Computed values

compound; space group; system; functional; remark; result
hexagonal GaN; -; point defect Pd_Ga; the study of a defect in DD-RSH-CAM (with r2SCAN's lattice and size correction); -; "DD-RSH-CAM donor transition level below the conduction band minimum 2.84 eV; EA − E_VBM of the defect (DD-RSH-CAM) 2.52 eV; deepest defect level from the nearest band edge (DD-RSH-CAM) 1.12 eV"
B1 MgS; -; point defect Ag_Mg; the study of a defect in DD-RSH-CAM (with r2SCAN's lattice and size correction); -; "DD-RSH-CAM donor transition level below the conduction band minimum 3.77 eV; EA − E_VBM of the defect (DD-RSH-CAM) 1.05 eV; deepest defect level from the nearest band edge (DD-RSH-CAM) 1.05 eV"
CsDy₅S₈; #12; point defect Seᵢ; the study of a defect in DD-RSH-CAM (with r2SCAN+rVV10's lattice and size correction); 4f levels left out; "DD-RSH-CAM donor transition level below the conduction band minimum 2.33 eV; EA − E_VBM of the defect (DD-RSH-CAM) 2.85 eV; deepest defect level from the nearest band edge (DD-RSH-CAM) 1.30 eV"
anti-K2NiF4-type Ca₄Bi₂O; -; point defect V_O; the study of a defect in DD-RSH-CAM (with r2SCAN+rVV10's lattice and size correction); -; "DD-RSH-CAM donor transition level below the conduction band minimum 0.68 eV; deepest defect level from the nearest band edge (DD-RSH-CAM) 0.68 eV"
Ti2Sn3O10; Cmm2; Cr on Ti's site; the study of a defect in DD-RSH-CAM (with r2SCAN's lattice and size correction); -; "DD-RSH-CAM donor transition level below the conduction band minimum 3.44 eV; EA − E_VBM of the defect (DD-RSH-CAM) 1.39 eV; deepest defect level from the nearest band edge (DD-RSH-CAM) 1.55 eV"
Ag3InGa2Se6; I-4; interstitial Cu; a hydrogen-like model (on r2SCAN+rVV10's band mass); a hydrogen-like estimate; "DD-RSH-CAM donor transition level below the conduction band minimum 0.01 eV; deepest defect level from the nearest band edge (DD-RSH-CAM) 0.01 eV"
In3AsP2; Cc; As on In's site; the study of a defect in DD-RSH-CAM (with r2SCAN+rVV10's lattice and size correction); -; "DD-RSH-CAM donor transition level below the conduction band minimum 0.16 eV; deepest defect level from the nearest band edge (DD-RSH-CAM) 0.45 eV"
Mg₂ZnSeS₂; #36; point defect Mgᵢ; the study of a defect in DD-RSH-CAM (with r2SCAN's lattice and size correction); -; "DD-RSH-CAM donor transition level below the conduction band minimum 1.10 eV; EA − E_VBM of the defect (DD-RSH-CAM) 4.21 eV; deepest defect level from the nearest band edge (DD-RSH-CAM) 1.10 eV"
Mg₃V₂O₈; #64; point defect Ge_V; the study of a defect in DD-RSH-CAM (with r2SCAN's lattice and size correction); -; "DD-RSH-CAM donor transition level below the conduction band minimum 5.14 eV; EA − E_VBM of the defect (DD-RSH-CAM) 2.91 eV; deepest defect level from the nearest band edge (DD-RSH-CAM) 2.91 eV"
PNF₂; #36; point defect Si_P; the study of a defect in DD-RSH-CAM (with r2SCAN+rVV10's lattice and size correction); -; "DD-RSH-CAM donor transition level below the conduction band minimum 8.92 eV; EA − E_VBM of the defect (DD-RSH-CAM) 3.66 eV; deepest defect level from the nearest band edge (DD-RSH-CAM) 3.66 eV"
moissanite-6H (SiC); -; point defect Agᵢ; the study of a defect in DD-RSH-CAM (with r2SCAN's lattice and size correction); -; "DD-RSH-CAM donor transition level below the conduction band minimum 0.39 eV; EA − E_VBM of the defect (DD-RSH-CAM) 2.75 eV; deepest defect level from the nearest band edge (DD-RSH-CAM) 0.39 eV"
Cd2Zn2Te3Se; C2; interstitial Se; the study of a defect in DD-RSH-CAM (with r2SCAN+rVV10's lattice and size correction); -; "DD-RSH-CAM donor transition level below the conduction band minimum 1.86 eV; deepest defect level from the nearest band edge (DD-RSH-CAM) 0.34 eV"
SnGeTe2; Pm; interstitial Ag; a hydrogen-like model (on r2SCAN+rVV10's band mass); a hydrogen-like estimate; "DD-RSH-CAM donor transition level below the conduction band minimum 0.00 eV; deepest defect level from the nearest band edge (DD-RSH-CAM) 0.00 eV"
Hg₂ZnS₃; #36; point defect Hg_Zn; the study of a defect in DD-RSH-CAM (with r2SCAN's lattice and size correction); -; "DD-RSH-CAM donor transition level below the conduction band minimum 1.41 eV; deepest defect level from the nearest band edge (DD-RSH-CAM) 0.20 eV"
β-Al₂Te₃; -; point defect S_Al; the study of a defect in DD-RSH-CAM (with r2SCAN+rVV10's lattice and size correction); -; "DD-RSH-CAM donor transition level below the conduction band minimum 2.18 eV; EA − E_VBM of the defect (DD-RSH-CAM) 1.00 eV; deepest defect level from the nearest band edge (DD-RSH-CAM) 1.23 eV"
α-Al2O3; R-3c; Mn on Al's site; the study of a defect in DD-RSH-CAM (with r2SCAN's lattice and size correction); -; "DD-RSH-CAM donor transition level below the conduction band minimum 7.18 eV; EA − E_VBM of the defect (DD-RSH-CAM) 4.50 eV"
LiNb3O8; P21/c; interstitial Li; the study of a defect in DD-RSH-CAM (with r2SCAN's lattice and size correction); -; "DD-RSH-CAM donor transition level below the conduction band minimum 1.01 eV; deepest defect level from the nearest band edge (DD-RSH-CAM) 1.01 eV"
InAsSe₃; #36; point defect Clᵢ; the study of a defect in DD-RSH-CAM (with r2SCAN+rVV10's lattice and size correction); -; "DD-RSH-CAM donor transition level below the conduction band minimum 0.35 eV; EA − E_VBM of the defect (DD-RSH-CAM) 0.84 eV; deepest defect level from the nearest band edge (DD-RSH-CAM) 0.54 eV"
MgAl₂Se₂S₂; #166; point defect Sᵢ; the study of a defect in DD-RSH-CAM (with r2SCAN+rVV10's lattice and size correction); -; "DD-RSH-CAM donor transition level below the conduction band minimum 2.85 eV; EA − E_VBM of the defect (DD-RSH-CAM) 2.85 eV; deepest defect level from the nearest band edge (DD-RSH-CAM) 1.15 eV"
AgZnGaTe₃; #8; point defect Gaᵢ; a hydrogen-like model (on r2SCAN+rVV10's band mass); a hydrogen-like estimate; "DD-RSH-CAM donor transition level below the conduction band minimum 0.01 eV; deepest defect level from the nearest band edge (DD-RSH-CAM) 0.01 eV"
Cd₃BeTe₄; #215; point defect Znᵢ; the study of a defect in DD-RSH-CAM (with r2SCAN+rVV10's lattice and size correction); -; "DD-RSH-CAM donor transition level below the conduction band minimum 1.01 eV; deepest defect level from the nearest band edge (DD-RSH-CAM) 1.01 eV"
alpha-As₂Se₃; -; point defect Agᵢ; the study of a defect in DD-RSH-CAM (with r2SCAN+rVV10's lattice and size correction); -; "DD-RSH-CAM donor transition level below the conduction band minimum 0.33 eV; EA − E_VBM of the defect (DD-RSH-CAM) 1.92 eV; deepest defect level from the nearest band edge (DD-RSH-CAM) 0.33 eV"
beta-GaS; P63/mmc; interstitial P; the study of a defect in DD-RSH-CAM (with r2SCAN+rVV10's lattice and size correction); -; "DD-RSH-CAM donor transition level below the conduction band minimum 1.70 eV; EA − E_VBM of the defect (DD-RSH-CAM) 1.18 eV; deepest defect level from the nearest band edge (DD-RSH-CAM) 1.18 eV"
PdSi₆₄; #215; point defect Feᵢ; the study of a defect in DD-RSH-CAM (with r2SCAN's lattice and size correction); -; "DD-RSH-CAM donor transition level below the conduction band minimum 0.03 eV; deepest defect level from the nearest band edge (DD-RSH-CAM) 0.42 eV"